CsNiCl3 (P63/mmc) by r²SCAN (remark: doubtful) -> mean electron mass 3.93 electron masses